First-principles data

| Formula | Space group | System | Theory | Remark | Result |
|---|---|---|---|---|---|
| reaction Ru(C2H5)Cp(CO)2* → Ru(cyclo[CCHCHCHCH])(C2H5)(CO)2* + H* on Ru(10-15) precovered with 8.9 CO per nm² | - | 1.69 nm² cell | rev-vdW-DF2 | the barrier may be far too high, as the path may not begin at the reactant's lowest pose | C-H distance in the transition state (breaking bond) 1.55 Å; magnitude of the transition state's imaginary frequency (rigid slab) 863 cm-1; net Bader charge on the adsorbate in the transition state -0.39 e; zero-point correction to the forward barrier -0.16 eV |
| interstitial Cl near the interface of SiO2 on Si3N4 | - | 2.5 Å into the amorphous SiO2 from interface 2, bonded to 1 N at charge +1, bonded to 1 Si at charge -1 | HSE06 | one site in one model; this method missed its lab check; includes rebonding | vertical level above valence band of amorphous Si3N4 (charge 0 to -1) 2.62 eV; relaxation energy after the vertical transition (charge 0 to -1) 1.40 eV; vertical level above valence band of amorphous Si3N4 (charge -1 to 0) 0.02 eV; relaxation energy after the vertical transition (charge -1 to 0) 1.19 eV; mass-weighted displacement ΔQ between the charge states (0/-1) 5.6 amu^½ Å |
| a-Ga-Zn-O (cation ratio Ga:Zn = 5:1) | - | O atom (bonded to 3 Ga; 2.67 Å from the defect) (the higher in coupling of 2 such) at an O vacancy holding two H (charge +2; as one H on metal and a hydroxyl; the missing O was bonded to 3 Ga; nearest metals Ga at 1.8 Å, Ga at 1.8 Å, Ga at 2.5 Å, Ga at 3.3 Å and Ga at 3.4 Å) | r²SCAN | such values missed their lab check; a learned potential made the glass | quadrupole coupling C_Q of ¹⁷O 5.66 MHz; field-gradient asymmetry η 0.16 |
| amorphous InGaZnO_x (In/Ga/Zn molar ratio 2/1/3) | - | O atom (bonded to 2 In and 2 Zn; 3.58 Å from the defect) at an O vacancy (charge 0; the missing O was bonded to 1 In and 3 Zn; nearest metals In at 1.4 Å, Zn at 1.9 Å, Zn at 2.0 Å, Zn at 2.2 Å and Zn at 3.2 Å) | HSE06 on r²SCAN geometries | such values missed their lab check; a learned potential made the glass | quadrupole coupling C_Q of ¹⁷O -2.88 MHz |
| rutile tin(IV) oxide | P4₂/mnm, #136 | Ca_Sn defect, net spin 1 μB at charge -1 and 0 μB at charge -2 | r²SCAN | such values missed their lab check | relaxation energy (charge -1, from the geometry of charge -2) 0.33 eV; Huang Rhys factor (charge -1, from the geometry of charge -2) 5.2; effective phonon energy (charge -1, along the -1/-2 configuration coordinate) 29 meV; relaxation energy (charge -2, from the geometry of charge -1) 0.35 eV; Huang Rhys factor (charge -2, from the geometry of charge -1) 5.6; effective phonon energy (charge -2, along the -1/-2 configuration coordinate) 35 meV |
| rhodium monosilicide | Pnma, #62 | chlorine trapped by the rhodium vacancy, Cl next to 4 Si and 1 Rh | r²SCAN | - | vibrational energy ħω of Cl in the fixed host (lowest of three modes) 32 meV; vibrational energy ħω of Cl in the fixed host (middle of three modes) 33 meV; vibrational energy ħω of Cl in the fixed host (highest of three modes) 38 meV |
| 4H-carborundum | - | V_Si–B_C pair, on the hexagonal site of C and the hexagonal site of Si, net spin 0 μB at charge +1 and 1 μB at charge 0 | DD-r²SCAN | one charge is never the lowest (negative U); the same atoms are lower as another defect; the spin is unsure; it has rearranged away from the named sites | mass-weighted displacement ΔQ between the charge states (+1/0) 1.65 amu^½ Å; largest displacement of an atom between the charge states (+1/0) 0.19 Å |
| gallium mononitride | - | Hᵢ–Mn_Ga pair, charge +1, spin 2, about Cs symmetry, nucleus: Ga with 4 N at 1.94 to 2.02 Å, 4.45 Å from the atom with the most spin | r²SCAN on HSE06 geometries | - | quadrupole coupling eQVzz/h of ⁶⁹Ga 18.0 MHz; net spin on the atom (in its Voronoi cell) 0.017 electrons |
| Si dangling bond back-bonded to three O atoms near the Si(001)/SiO₂ interface, model 2 | - | 2.6 Å into the amorphous SiO2 from interface 1, total charge 0, reaction: Si-F + H2O → Si-OH + HF | r²SCAN + harmonic transition-state theory | one path at one site in one model; only H's modes are counted; no tunnelling; not checked against measurements | kinetic isotope effect on the forward rate, hydrogen over deuterium (at 125 °C) 3.6; kinetic isotope effect on the forward rate, hydrogen over deuterium (at 400 °C) 2.4; kinetic isotope effect on the reverse rate, hydrogen over deuterium (at 125 °C) 2.8; kinetic isotope effect on the reverse rate, hydrogen over deuterium (at 400 °C) 2.0 |
| amorphous Si₃N₄ slab bearing 4.3 NH₂ and 4.3 NH per square nanometer of surface | - | etch step (*N)2SiF2 + HF(g) → (*N)SiF3 + *NH (HF breaking the Si-N back bond; once the site has reacted with 1 HF), at the Si that starts bonded to F at 1.59, F at 1.61, N at 1.73 and N at 1.75 Å, whose 1.73 Å bond breaks, 1.16 nm² cell | HSE06-D3(BJ)//r²SCAN+rVV10 with a ωB97M-V cluster correction | r2SCAN+rVV10 missed its lab check on barriers; a proton is already shared or passed in the adsorbed state; its edge-sharing tetrahedra may be unusually reactive; one patch of a glass that a learned potential made; one site of one small amorphous model; the surface is metastable, as it has a lower form | activation barrier (from the adsorbed state) 1.48 eV |
| a-SiO₂ (4.1 OH/nm²) | - | loss peak (mostly the symmetric C-H stretch of CH3 bonded to C) in the infrared difference spectrum (after less before, reacting groups only, field normal to the surface, 20 cm-1 line width) of the step O-H* + (O)2Hf(NEtMe)2* → (O)3Hf(NEtMe)* + HNEtMe (earlier: Hf(NEtMe)4 binds at O-H and loses NEtMe as HNEtMe, then the grafted group loses NEtMe as HNEtMe to another O-H), 1.5 nm² cell | r²SCAN+rVV10 | not checked against measurements; one small patch, and a learned potential made the glass; the product may have lower forms | infrared intensity lost (per cell, as that of one line of the same height) 13 km/mol |
| a-In-Zn-O (cation ratio In:Zn = 5:1) | - | In atom (bonded to 5 O; to 6 O without the defect; 2.45 Å from the defect) at an O vacancy (charge +2; the missing O was bonded to 2 In and 1 Zn; nearest metals Zn at 2.3 Å, In at 2.3 Å, In at 2.5 Å, Zn at 3.0 Å and Zn at 3.1 Å) | r²SCAN | such values missed their lab check, which had only other elements; a learned potential made the glass; the sign means little, as η is near 1 | quadrupole coupling C_Q of ¹¹⁵In -256 MHz; field-gradient asymmetry η 0.92 |
| the aqueous cleavage of the In-O bond of InCl2(H2O)-OIn(OH)2(H2O) (a cluster model of In2O3) by acid hydrolysis with H3O⁺ | - | 3 further explicit waters, etchant at 1 mol/L, hydrolysis | r²SCAN-D4/SMD//B3LYP-D4 | this method missed its lab check; includes the metal's uptake of water; the metal may hold too few waters; forms with a further bridge, which can be much lower, were left out | Gibbs energy of the reactant complex relative to the separated reactants (25 °C) -84.8 kJ/mol; Gibbs energy of the transition state relative to the separated reactants (In-O breaks, 25 °C) -51.1 kJ/mol; Gibbs energy of the product complex relative to the separated reactants (25 °C) -50.5 kJ/mol |
| Ta4N5 | I4/m | interstitial B, most stable site, B next to 3 N | r²SCAN | - | vibrational energy ħω of B in the fixed host (lowest of three modes) 74 meV; vibrational energy ħω of B in the fixed host (middle of three modes) 109 meV; vibrational energy ħω of B in the fixed host (highest of three modes) 113 meV |
| amorphous InGaZnO_x (In/Ga/Zn molar ratio 1/3/2) | - | Ga atom (bonded to 4 O; to 5 O without the defect; 3.44 Å from the defect) at an O vacancy holding one H (charge -1; as H on metal; the missing O was bonded to 2 Ga and 1 Zn; nearest metals Ga at 1.5 Å, Ga at 1.6 Å, Zn at 2.0 Å, Ga at 3.5 Å and Zn at 3.5 Å) | r²SCAN | such values missed their lab check; a learned potential made the glass; metals trap two of the electrons, and in HSE06 such forms are almost never as stable as charge +1; the sign means little, as η is near 1 | quadrupole coupling C_Q of ⁷¹Ga -19.7 MHz; field-gradient asymmetry η 0.97 |
| amorphous-phase As₂Se₃ | - | reaction As-As + HF → As-F + H-As of one molecule with one As-As bond, at one 2.51 Å bond picked as typical, with the attacked As bonded to 2 Se and 1 As, and the leaving As to 2 Se and 1 As at angles of 94° and 101° to the bond | r²SCAN+rVV10 | a learned potential made the glass; the highest of 3 saddles; a higher saddle may lie on the way | calculated gap of the cell at Γ (at the transition state) 1.30 eV |
| α-quartz germanium(IV) oxide | P3₁21, #152 | N_O–Al_Ge pair, in its lowest form at each charge | HSE06 | depends on the cell's size; not checked against measurements | relaxation volume (charge +1, Fermi level at the valence band top) -5.5 Å³; relaxation volume (charge +1, Fermi level at the conduction band bottom) 3.5 Å³ |
| SiCH₃(ads) → CH₃(ads) + Si(ads) on Al/Cu-terminated θ-CuAl₂(101) | - | - | RPBE//rev-vdW-DF2 | not checked against measurements | reaction energy (each species adsorbed separately) 0.20 eV |
| a-Ga-Zn-O (cation ratio Ga:Zn = 1:2) | - | O atom (of a hydroxyl; neighbours Ga at 1.96 Å (which has 6 O), Zn at 2.07 Å (4 O); H at 0.970 Å; 0.97 Å from the defect) at interstitial H (charge -1; as a hydroxyl; nearest metals Ga at 2.4 Å, Ga at 2.6 Å, Zn at 2.6 Å, Zn at 2.8 Å and Zn at 3.0 Å) | r²SCAN | not checked against measurements; a learned potential made the glass; metals trap two of the electrons, and in HSE06 such forms are almost never as stable as charge +1; without the cell's charged background, about 0.2 eV higher per unit of positive charge; with the core hole its sign may differ | initial-state O 1s binding-energy shift (relative to its element's mean in the defect-free film) 0.53 eV; initial-state O 1s binding-energy shift (relative to the same atom without the defect) 0.69 eV |
| ZrO₂(001) (monoclinic, hydroxylated, 7.5 bridging OH/nm²) | - | band of the O-H stretch of hydrogen-bonded OH bonded to two Zr (the lower in wavenumber of 2 such; one mode per cell) at the reacting site after the step O-H* + SiMe3(NMe2) → O-SiMe3* + HNMe2, 1.1 nm² cell | r²SCAN+rVV10 | such values missed their lab check in r2SCAN+rVV10; the product may have lower forms | harmonic wavenumber 3373 cm-1; harmonic wavenumber with D in place of H 2456 cm-1 |
| gas-phase dissociation LaCp2(SH) → LaCp2 + SH | - | - | PBE0-D3(BJ)//ωB97X-D3(BJ) | not checked against measurements | bond dissociation energy at 0 K 3.97 eV |
| Al(CH₃)₃* → Al(CH₃)₂* + CH₃* step on a mixed Al/Ni-terminated NiAl(110) slab carrying 7.5 co-adsorbed CH₃ per nm² beforehand | - | 0.94 nm² cell | rev-vdW-DF2 | this method puts whole depositions too far uphill; the layer rearranges into a higher form than its reference, and a lower one may exist; an adsorbed state may be short-lived; the layer rearranges into a lower form than its reference; the layer has a lower arrangement that the search missed | reaction energy (each species adsorbed separately) 0.26 eV |
| Ir(111) (clean) | - | gain peak (mostly the antisymmetric deformation of CH3 bonded to Si) in the infrared difference spectrum (after less before, reacting groups only, field normal to the surface, 20 cm-1 line width) of the step SiHMe3 → SiMe3* + H*, 1.0 nm² cell | r²SCAN+rVV10 | such values missed their lab check in r2SCAN+rVV10; the product may have lower forms | harmonic wavenumber 1431 cm-1 |
| diamond cubic Si | Fd-3m | Bi on Si's site next to S on Si's site, net spin 0 μB at charge +1 and 1 μB at charge 0 | DD-r²SCAN | it has rearranged away from the named sites; such barriers missed their lab check, and real ones can be far lower | Marcus capture barrier (electron capture at charge +1) 0.12 eV |